DFT results

PbZnCu2S4 [I-4, No. 82], (100)-oriented surface, t_film = 8.3 Å / PET-OMAD-S (machine-learned potential) / surface energy γ 0.39 J/m²
FeB-type TiSi, (100)-oriented surface, t_film = 9.7 Å / PET-OMAD-S (machine-learned potential) / surface energy γ 2.49 J/m²
Ag2Se [Cmcm], (010) surface, 15.5 Å film / DFT (PBE) (remark: doubtful: it includes the strain energy of another functional's geometry) / surface energy γ 0.11 J/m²
NiPtSi2 [Pmn2_1, No. 31], (100)-oriented surface, t_film = 6.9 Å / DFT (PBEsol) (remark: doubtful: it includes the strain energy of another functional's geometry) / surface energy γ 2.05 J/m²
TaBa2LaO6 [C2/m, No. 12], (010)-oriented surface, t_film = 12.1 Å / DFT (PBEsol) / surface energy γ 1.08 J/m²
IrNbTa2 [Fm-3m, No. 225], (110)-oriented surface, t_film = 6.8 Å / PET-OMAD-S (machine-learned potential) / surface energy γ 2.55 J/m²
FeMnVTi [P4mm, No. 99], (110)-oriented surface, t_film = 6.1 Å / DFT (PBE) (remark: doubtful: it includes the strain energy of another functional's geometry) / surface energy γ 2.80 J/m²
Ru2TaTi [P4/mmm, No. 123], (110)-oriented surface, t_film = 6.5 Å / DFT (PBE) (remark: doubtful: it includes the strain energy of another functional's geometry) / surface energy γ 2.27 J/m²
SnNi2Sc2 [P4/mbm, No. 127], (100)-oriented surface, t_film = 7.1 Å / r2SCAN meta-GGA (remark: doubtful: it includes the strain energy of another functional's geometry) / surface energy γ 1.55 J/m²
rocksalt TiN [Fm-3m, No. 225], (001)-oriented surface, t_film = 8.5 Å / SevenNet-l3i5 (machine-learned potential) / surface energy γ 1.59 J/m²
ZrN [P6_3/mmc, No. 194], (10-10)-oriented surface, t_film = 5.5 Å / PET-OMat-S (machine-learned potential) / surface energy γ 1.52 J/m²
YP [Fm-3m, No. 225], (001)-oriented surface, t_film = 8.4 Å / rev-vdW-DF2 (remark: doubtful: it includes the strain energy of another functional's geometry) / surface energy γ 0.96 J/m²
InBPSb [P3m1, No. 156], (11-20)-oriented surface, t_film = 5.9 Å / PBE+D3 (remark: doubtful: it includes the strain energy of another functional's geometry) / surface energy γ 0.68 J/m²
rutile SnO2, (001)-oriented surface, t_film = 6.4 Å / PET-OMat-S (machine-learned potential) / surface energy γ 1.64 J/m²
AlInCO [P3m1, No. 156], (11-20)-oriented surface, t_film = 5.1 Å / DFT (PBE) (remark: doubtful: it includes the strain energy of another functional's geometry) / surface energy γ 1.18 J/m²
wurtzite AlAs [P63mc], (10-10) surface, 13.8 Å film / DFT-LDA / surface energy γ 0.79 J/m²
ilmenite-type MgGeO3 [R-3, No. 148], (0001)-oriented surface, t_film = 9.3 Å / DFT-LDA (remark: doubtful: it includes the strain energy of another functional's geometry) / surface energy γ 1.31 J/m²
C54-TiSi2, (001)-oriented surface, t_film = 10.6 Å / r2SCAN meta-GGA (remark: doubtful: it includes the strain energy of another functional's geometry) / surface energy γ 1.98 J/m²
SnGeTe2 [R3m, No. 160], (11-20)-oriented surface, t_film = 6.4 Å / DFT (PBE) (remark: doubtful: it includes the strain energy of another functional's geometry) / surface energy γ 0.31 J/m²
AlScN2 [P3m1, No. 156], (11-20)-oriented surface, t_film = 8.3 Å / DFT (PBEsol) / surface energy γ 1.56 J/m²
TiZrGe2Si2 [C2, No. 5], (100)-oriented surface, t_film = 8.7 Å / DFT (PBE) (remark: doubtful: it includes the strain energy of another functional's geometry) / surface energy γ 1.42 J/m²
SnBaS2 [P2_1/c, No. 14], (010)-oriented surface, t_film = 6.0 Å / r2SCAN meta-GGA (remark: doubtful: it includes the strain energy of another functional's geometry) / surface energy γ 0.23 J/m²
In4AlP4As [R3m], (11-20) surface, 4.1 Å film / PET-OMAD-S (machine-learned potential) / surface energy γ 0.58 J/m²
Fe2P-type Pd2Ge, (10-10)-oriented surface, t_film = 17.4 Å / DFT (PBE) (remark: doubtful: it includes the strain energy of another functional's geometry) / surface energy γ 1.28 J/m²
HfSiO4 [I4_1/amd, No. 141], (110)-oriented surface, t_film = 9.4 Å / r2SCAN meta-GGA / surface energy γ 1.51 J/m²
rocksalt SnSe [Fm-3m, No. 225], (110)-oriented surface, t_film = 12.6 Å / SevenNet-l3i5 (machine-learned potential) / surface energy γ 0.19 J/m²
KSbS2 [C2/c, No. 15], (001)-oriented surface, t_film = 5.9 Å / r2SCAN meta-GGA (remark: doubtful: it includes the strain energy of another functional's geometry) / surface energy γ 0.15 J/m²
cubic AlP, (110)-oriented surface, t_film = 15.6 Å / DFT (PBEsol) (remark: doubtful: it includes the strain energy of another functional's geometry) / surface energy γ 0.99 J/m²
NiCoSi2 [P2_1, No. 4], (100)-oriented surface, t_film = 13.2 Å / DFT (PBEsol) / surface energy γ 2.18 J/m²
PbHCl [P6_3/mmc, No. 194], (11-20)-oriented surface, t_film = 3.9 Å / r2SCAN meta-GGA (remark: doubtful: it includes the strain energy of another functional's geometry) / surface energy γ 0.12 J/m²
Mg5Cd [C2/m], (010) surface, 9.5 Å film / DFT (PBE) / surface energy γ 0.73 J/m²
rutile VO2, (001)-oriented surface, t_film = 7.1 Å / r2SCAN meta-GGA (remark: doubtful: it includes the strain energy of another functional's geometry) / surface energy γ 1.62 J/m²